PET-OMAD-S+D3(BJ) (machine-learned potential) predicts that Al3N5Sc3Si (space group Cm) (intermediate defect pair) (remark: doubtful: the cells may differ in a second way, such as a distortion that only some of them made, so their differences needn't come from the stated change) has an interaction energy of the pair (negative for attraction) of -3.362 eV. DFT (PBEsol) gives PPd6S7Y2 (space group R3) (well-separated dopants) (remark: doubtful) an interaction energy of the pair (negative for attraction) of -0.010 eV. HSE06 hybrid DFT predicts that Cu4Hg2ISn2Te7 (space group P1) (close dopant pair) (remark: doubtful: it includes the strain energy of another functional's geometry) has an interaction energy of the pair (negative for attraction) of -0.324 eV. SevenNet-l3i5 (machine-learned potential) gives Mg2Cr2Fe4B7C (space group C2/m) (far pair) an interaction energy of the pair (negative for attraction) of -0.198 eV. DFT (PBEsol) gives Mg5PbNb2Ir8 (space group Fmm2) (close pair) (remark: doubtful) an interaction energy of the pair (negative for attraction) of 0.736 eV. HSE06+D3(BJ) gives ClPd3Pt3S11 (space group C2/m) (intermediate defect pair) (remark: doubtful: it includes the strain energy of another functional's geometry) an interaction energy of the pair (negative for attraction) of 0.535 eV. MS1 gives F16La3Na3O2Sr3 (space group P1) (intermediate defect pair) (remark: doubtful: it includes the strain energy of another functional's geometry) an interaction energy of the pair (negative for attraction) of 0.007 eV. OFR2 gives C4CrMo5N6Ta4 (space group P3m1) (close dopant pair) (remark: doubtful: it includes the strain energy of another functional's geometry) an interaction energy of the pair (negative for attraction) of -0.234 eV. PET-OMat-S (machine-learned potential) gives FeNb8S9 (space group P1) (intermediate defect pair) an interaction energy of the pair (negative for attraction) of -0.088 eV. DFT (PBEsol) predicts that AsMoNb5P7Ta2 (space group Cm) (intermediate defect pair) (remark: doubtful) has an interaction energy of the pair (negative for attraction) of -0.002 eV. r2SCAN meta-GGA predicts that BiHg7O8 (space group Cm) (well-separated dopants) (remark: doubtful: it includes the strain energy of another functional's geometry) has an interaction energy of the pair (negative for attraction) of -1.211 eV. rVV10 predicts that MoS3Te9W5 (space group Cm) (well-separated dopants) has an interaction energy of the pair (negative for attraction) of -0.001 eV. EAM (force field) gives Al19MgMo4 (space group C2) (well-separated dopants) an interaction energy of the pair (negative for attraction) of 0.003 eV. LC-ωPBE gives O8PbSiSn5 (space group P-4m2) (intermediate defect pair) (remark: doubtful: it includes the strain energy of another functional's geometry) an interaction energy of the pair (negative for attraction) of 0.049 eV. vdW-DF-C09 predicts that B2GaLuNO5 (space group P1) (intermediate defect pair) (remark: doubtful: it includes the strain energy of another functional's geometry) has an interaction energy of the pair (negative for attraction) of 0.021 eV. Stillinger-Weber (force field) gives Hg6Zn3TeS5Se3 (space group Cm) (far pair) an interaction energy of the pair (negative for attraction) of -0.111 eV. MACE-MPA-0 (machine-learned potential) gives Ag2Cd4ClS7Tl2 (space group P1) (intermediate defect pair) an interaction energy of the pair (negative for attraction) of -0.491 eV. DFT (PBEsol) predicts that NS7Sc4Sn2 (space group Fmm2) (close dopant pair) (remark: doubtful: the reference from which the result counts may be unsound) has an interaction energy of the pair (negative for attraction) of 1.599 eV. PET-OMat-S (machine-learned potential) predicts that CdGa6N2P5 (space group Imm2) (close dopant pair) has an interaction energy of the pair (negative for attraction) of -0.559 eV. r2SCAN+rVV10 predicts that Cd4P7Te (space group P1) (close dopant pair) has an interaction energy of the pair (negative for attraction) of -1.593 eV. HSE06 hybrid DFT gives Zn4In4PO9 (space group R3m) (middle pair) (remark: doubtful: it includes the strain energy of another functional's geometry) an interaction energy of the pair (negative for attraction) of 2.180 eV. r2SCAN meta-GGA predicts that Ag15Pt19Zn2 (space group P1) (close dopant pair) (remark: doubtful: the reference from which the result counts may be unsound) has an interaction energy of the pair (negative for attraction) of -0.245 eV. PET-OMAD-S (machine-learned potential) predicts that Ag2Pt4SSe7 (space group C2) (well-separated dopants) has an interaction energy of the pair (negative for attraction) of 0.025 eV. r2SCAN meta-GGA gives Na8SbSe7 (space group P-6m2) (close pair) (remark: doubtful) an interaction energy of the pair (negative for attraction) of -0.225 eV. r2SCAN+SOC predicts that Ge5Hf10Mo (space group Amm2) (well-separated dopants) (remark: doubtful: it includes the strain energy of another functional's geometry) has an interaction energy of the pair (negative for attraction) of 0.368 eV. BEEF-vdW gives TiCo7Al8 (space group I4/mmm) (close pair) (remark: doubtful: it includes the strain energy of another functional's geometry) an interaction energy of the pair (negative for attraction) of -0.295 eV. PET-OMAD-S (machine-learned potential) predicts that Al7CaCu4Pb (space group P1) (intermediate defect pair) has an interaction energy of the pair (negative for attraction) of -0.280 eV. PET-MAD-S 1.6 (machine-learned potential) gives As7Ge4SiZn4 (space group P1) (close dopant pair) an interaction energy of the pair (negative for attraction) of 0.081 eV. DFT (PBEsol) gives Ge6PSi14Sn3 (space group P1) (close dopant pair) (remark: doubtful) an interaction energy of the pair (negative for attraction) of 0.859 eV. r2SCAN meta-GGA predicts that Nb4TaIr11 (space group Amm2) (close pair) (remark: doubtful) has an interaction energy of the pair (negative for attraction) of 0.343 eV. DFT-LDA gives Mg2Cd4Hg2AsTe7 (space group P1) (middle pair) (remark: doubtful: it includes the strain energy of another functional's geometry) an interaction energy of the pair (negative for attraction) of -0.013 eV. PET-MAD-S 1.6 (machine-learned potential) gives Ru7SSi8 (space group P1) (far pair) an interaction energy of the pair (negative for attraction) of 0.127 eV.